LiPuO<sub>4</sub> (P2<sub>1</sub>/c)
functional: r²SCAN
mean electron mass: 3.80 m_e

C<sub>14</sub>H<sub>12</sub>N<sub>2</sub>O<sub>3</sub>S (P-1)
functional: r²SCAN+rVV10
mean electron mass: 3.10 m_e

ErPm₂Cs₃Te₆ (C2/m)
functional: r²SCAN+rVV10
mean electron mass: 0.47 m_e

Tl<sub>3</sub>TiCl<sub>7</sub> (Cm)
functional: r²SCAN+rVV10
mean electron mass: 4.80 m_e

SmLuS<sub>3</sub> (Cmcm)
functional: r²SCAN
mean electron mass: 0.55 m_e

FrAgCu<sub>2</sub>Se<sub>2</sub> (C2/m)
functional: r²SCAN+rVV10
mean electron mass: 0.52 m_e

ClF (P2<sub>1</sub>/c)
functional: r²SCAN+rVV10
mean electron mass: 0.90 m_e

C<sub>12</sub>H<sub>21</sub>BrO<sub>3</sub> (P-1)
functional: r²SCAN+rVV10
mean electron mass: 4.00 m_e

Ag<sub>2</sub>ZnI<sub>4</sub> (Pmn2<sub>1</sub>)
functional: r²SCAN+rVV10
mean electron mass: 0.26 m_e

K2CeYTe4 (P2/m)
functional: r²SCAN+rVV10
mean electron mass: 12.00 m_e

C<sub>11</sub>H<sub>11</sub>ClN<sub>2</sub>O<sub>6</sub>S (P-1)
functional: r²SCAN+rVV10
mean electron mass: 7.70 m_e

CuHgPuO<sub>5</sub> (C2/c)
functional: r²SCAN
mean electron mass: 3.20 m_e

Ca3Mn2W2O12 (P1)
functional: r²SCAN+U
mean electron mass: 1.00 m_e

Ba2SnSb2 (Cmc21)
functional: r²SCAN+rVV10
mean electron mass: 0.31 m_e

TlFe2S3 (P21/m)
functional: r²SCAN
mean electron mass: 9.10 m_e

Cs<sub>2</sub>PdHg<sub>2</sub>H<sub>4</sub> (I4/mmm)
functional: r²SCAN
mean electron mass: 0.15 m_e

RbBeAs (C2/m)
functional: r²SCAN+rVV10
mean electron mass: 0.63 m_e

C<sub>12</sub>H<sub>12</sub>CdN<sub>4</sub>O<sub>5</sub>S (P-1)
functional: r²SCAN+rVV10
mean electron mass: 8.80 m_e

Y<sub>3</sub>Ag<sub>3</sub>Bi<sub>4</sub> (I-43d)
functional: r²SCAN+rVV10
mean electron mass: 0.35 m_e

SrCaAt4 (P2/m)
functional: r²SCAN+rVV10
mean electron mass: 0.32 m_e

slawsonite (SrAl<sub>2</sub>Si<sub>2</sub>O<sub>8</sub>)
functional: r²SCAN
mean electron mass: 0.47 m_e

CuPdF<sub>4</sub> (P2<sub>1</sub>/c)
functional: r²SCAN
mean electron mass: 3.10 m_e

AuInZrS<sub>3</sub> (Cmcm)
functional: r²SCAN
mean electron mass: 0.29 m_e

NiFeTa<sub>4</sub>O<sub>12</sub> (Cmmm)
functional: r²SCAN+U
mean electron mass: 1.80 m_e